Calculated properties

At the r²SCAN+SOC level, Be4Zn2S3Se3 (P3m1) shows a hole mass (harmonic mean over directions) of 0.477 m_e.
According to r²SCAN, ZrSn3S7Se (No. 160) has a hole mass (harmonic mean over directions) of 1.029 m_e.
At the r²SCAN level, K2Mg2PAs (No. 99) (remark: doubtful) shows a hole mass (harmonic mean over directions) of 0.726 m_e.
At the SG4 level, Sr3CaS2O2 (No. 123) shows a hole mass (harmonic mean over directions) of 0.757 m_e, a shear modulus (Hill average) of 43.32 GPa, a Young's modulus (Hill average) of 106.2 GPa, a highest zone-centre vibration of the computed cell of 324.4 cm⁻¹, a Poisson's ratio (Hill average) of 0.226 and a longitudinal speed of sound in a polycrystal of 5.660 km/s.
At the r²SCAN level, Al2NP (P3m1) (remark: doubtful: the gap is so narrow that the bands may be inverted) shows a hole mass (harmonic mean over directions) of 0.422 m_e.
At the BEEF-vdW level, Ba2Ag5BiSe3S3 (Cm) shows a hole mass (harmonic mean over directions) of 1.055 m_e and an energy of mixing from Ba2Ag5BiS6 and Ba2Ag5BiSe6 in the C2/m structure of 7.34 meV/atom.
According to r²SCAN+D4, Al2SSe2 (No. 109) has a hole mass (harmonic mean over directions) of 0.533 m_e.
At the BEEF-vdW level, CuAgHgI4 (No. 82) shows a hole mass (harmonic mean over directions) of 0.631 m_e, a highest zone-centre vibration of the computed cell of 117.4 cm⁻¹ and an energy of mixing from Ag2HgI4 and Cu2HgI4 in the I-42m structure of -1.285 meV/atom.
According to r²SCAN, CdHgZn2S4 (No. 156) has a hole mass (harmonic mean over directions) of 0.402 m_e.
According to GGA-PBEsol, Ag2InAlSeS3 (No. 1) has a hole mass (harmonic mean over directions) of 0.413 m_e, a shear modulus (Hill average) of 17.64 GPa, a Young's modulus (Hill average) of 48.51 GPa, a Poisson's ratio (Hill average) of 0.375 and a longitudinal speed of sound in a polycrystal of 4.280 km/s.
At the mBJ level, SrIn2SnO6 (R3) (remark: doubtful) shows a hole mass (harmonic mean over directions) of 3.923 m_e.
According to r²SCAN, Ag2PbSe2O8 (No. 166) (remark: doubtful) has a hole mass (harmonic mean over directions) of 3.757 m_e.
At the mBJ level, Mg3HgSe4 (No. 65) (remark: doubtful) shows a hole mass (harmonic mean over directions) of 0.469 m_e.
At the r²SCAN+D3(BJ)+SOC level, Ba3CaS4 (No. 65) (remark: doubtful) shows a hole mass (harmonic mean over directions) of 0.582 m_e.
At the TASK level, AuAlS2 (No. 166) shows a hole mass (harmonic mean over directions) of 0.619 m_e.
According to GGA-PBEsol, MgZn2S2Te (No. 44) has a hole mass (harmonic mean over directions) of 0.558 m_e, a shear modulus (Hill average) of 22.27 GPa, a Young's modulus (Hill average) of 59.48 GPa, a Poisson's ratio (Hill average) of 0.336 and a longitudinal speed of sound in a polycrystal of 4.660 km/s.
At the SCAN+rVV10 level, NaCdP (No. 216) shows a hole mass (harmonic mean over directions) of 0.133 m_e.
At the GGA-PBEsol level, Zn4SSe2Te (No. 38) shows a hole mass (harmonic mean over directions) of 0.216 m_e, a shear modulus (Hill average) of 28.23 GPa, a Young's modulus (Hill average) of 73.61 GPa, a highest zone-centre vibration of the computed cell of 281.9 cm⁻¹, a Poisson's ratio (Hill average) of 0.304 and a longitudinal speed of sound in a polycrystal of 4.367 km/s.
According to mBJ, PbPtWO6 (No. 149) (remark: doubtful) has a hole mass (harmonic mean over directions) of 2.056 m_e.
At the AM05 level, Ca3SnGe2Te6 (No. 1) shows a hole mass (harmonic mean over directions) of 0.150 m_e.
According to AM05, LaPdSb (No. 216) has a hole mass (harmonic mean over directions) of 0.182 m_e, a shear modulus (Hill average) of 37.22 GPa, a Young's modulus (Hill average) of 97.59 GPa, an elastic constant C11 of 151.2 GPa and an elastic constant C12 of 53.42 GPa.
At the GGA-PBEsol level, LiScAuAl (F-43m) shows a hole mass (harmonic mean over directions) of 0.426 m_e, a shear modulus (Hill average) of 62.72 GPa, a Young's modulus (Hill average) of 155.5 GPa, an elastic constant C11 of 148.2 GPa and an elastic constant C12 of 75.45 GPa.
According to BLYP, LiScO2 (No. 122) has a hole mass (harmonic mean over directions) of 3.102 m_e.
According to r²SCAN, AgAsSnS4 (No. 74) (remark: doubtful) has a hole mass (harmonic mean over directions) of 1.032 m_e.